Computed values

We ran r²SCAN+rVV10 on the reaction O-SiHCl(OH)* + H2O → O-SiH(OH)2* + HCl (co-reactant's ligand exchange; following O-H* + SiHCl3 → O-SiHCl2* + HCl and then O-SiHCl2* + H2O → O-SiHCl(OH)* + HCl; the grafted Si is bonded to one O of the surface) on SiO2(101) (α-cristobalite, 4.9 single silanols/nm²) (1.63 nm² surface cell) and found that its highest occupied orbital energy E_HOMO of the unreacted slab (vacuum level at zero) is -8.20 eV, its slab LUMO energy relative to vacuum before the reaction step is -1.55 eV, its highest occupied level of the slab relative to the vacuum level after the reaction and removal of any gaseous product is -8.00 eV and its lowest unoccupied energy level of the product slab with respect to vacuum, without any gaseous by-product is -1.58 eV.
When the etch step (*Si)SiF3 + HCl(g) → *SiH + SiClF3(g) (HCl breaking the last Si-Si back bond; once the site has reacted with 2 HF) on Si(110) with a single hydrogen atom chemisorbed on each first-layer silicon atom (1.25 nm² supercell) is calculated with r²SCAN+rVV10 (remark: its k-points omit Γ, so the gap may be too wide), the slab valence band maximum (VBM) including surface states, relative to vacuum, before reaction is -5.54 eV and the lowest unoccupied level of the slab relative to the vacuum level before reaction is -3.48 eV.
We ran r²SCAN+rVV10 on the etch step (*N)3Si(OH) + H2O(g) + H2O(g) → (*N)2Si(OH)2 + *NH + H2O(g) (H2O breaking the Si-N back bond, with a second H2O as the proton's relay) on non-crystalline Si3N4 with surface concentrations [NH2] = 4.3 nm⁻² and [NH] = 4.3 nm⁻² (1.16 nm² slab cell, reaction at the Si with starting bonds of 1.65 Å to O and 1.74, 1.75 and 1.77 Å to N, of which the 1.75 Å one is cleaved) (remark: its edge-sharing tetrahedra may be unusually reactive; one patch of a glass that a learned potential made; one site of one small amorphous model; the surface is metastable, as it has a lower form) and found that its highest occupied energy level of the slab relative to vacuum after the reaction step and removal of any gaseous product is -4.75 eV, its vacuum-aligned lowest unoccupied level of the product slab, free of gaseous products is -0.88 eV and its change in outward dipole moment per cell after the reaction step and removal of any gaseous product, relative to the surface before the step is -0.05 e Å.